DFT results

When Sr6ZrO8 in Fm-3m is calculated with r²SCAN, the density is 4.74 g/cm³, the energy above competing phases is 19 meV/atom and the cohesive energy is 5.77 eV/atom.

When SrPd₂Bi₂ in P2₁/m is calculated with r²SCAN+rVV10, the density is 9.48 g/cm³, the energy above competing phases is -15 meV/atom, the cohesive energy is 3.80 eV/atom and the states at Fermi level is 0.41 per eV per atom.

We ran r²SCAN on ZrNb₂O₆ in P4₂/mnm and found that its density is 5.64 g/cm³ and its cohesive energy is 6.98 eV/atom.

When In₅Te in Cm is calculated with r²SCAN, the density is 6.68 g/cm³, the energy above competing phases is 68 meV/atom and the states at Fermi level is 0.38 per eV per atom.

We ran r²SCAN on CaSc₄Rh₅ in P4/mmm and found that its density is 7.12 g/cm³, its energy above competing phases is -3 meV/atom, its cohesive energy is 5.47 eV/atom and its states at Fermi level is 0.28 per eV per atom.

We ran r²SCAN on Y₂CTe in R3̄m and found that its density is 5.88 g/cm³, its energy above competing phases is 6 meV/atom, its cohesive energy is 5.62 eV/atom and its states at Fermi level is 0.08 per eV per atom.

We ran GGA-PBEsol on Heusler ScPd₂In and found that its density is 9.08 g/cm³, its energy above competing phases is -49 meV/atom and its states at Fermi level is 0.50 per eV per atom.

When ZnGa₂TeS₃ in P2/m is calculated with r²SCAN+rVV10, the density is 4.52 g/cm³, the energy above competing phases is 107 meV/atom and the cohesive energy is 3.46 eV/atom.

We ran r²SCAN+rVV10 on DyAlCO in R-3m and found that its density is 6.81 g/cm³ and its energy above competing phases is 18 meV/atom.

When hexagonal Bi₂Ge₂Te₅ in P3̄m1 is calculated with vdW-DF-cx, the density is 7.30 g/cm³ and the energy above competing phases is 6 meV/atom. In experiments on it, the density is 7.244 g/cm³ (trigonal, from X-ray cell).

We ran rev-vdW-DF2 on EuGe2-type CaSi₂ in P3̄m1 and found that its density is 2.52 g/cm³, its energy above competing phases is 17 meV/atom and its states at Fermi level is 0.17 per eV per atom. Experiment gives CaSi2 (C12, R-3m) a density of 2.5 g/cm³.

When MoPt₂Si₃ in Pmc2₁ is calculated with r²SCAN, the density is 10.73 g/cm³, the energy above competing phases is -13 meV/atom, the cohesive energy is 5.81 eV/atom and the states at Fermi level is 0.18 per eV per atom.

When Y₃TaPd₁₂ in P4/mmm is calculated with r²SCAN, the density is 10.75 g/cm³, the energy above competing phases is 0 meV/atom, the cohesive energy is 5.13 eV/atom and the states at Fermi level is 0.18 per eV per atom.

When Zr₂Ir in I4/mcm is calculated with r²SCAN, the density is 10.19 g/cm³, the energy above competing phases is 33 meV/atom, the cohesive energy is 6.90 eV/atom and the states at Fermi level is 0.97 per eV per atom.

We ran r²SCAN+rVV10 on ZnSiBi₂ in I4̄2d and found that its density is 7.05 g/cm³, its energy above competing phases is 220 meV/atom, its cohesive energy is 2.68 eV/atom and its states at Fermi level is 0.01 per eV per atom.

When K₂PaF₇ in C2/c is calculated with r²SCAN, the density is 4.81 g/cm³, the energy above competing phases is -9 meV/atom and the cohesive energy is 5.19 eV/atom.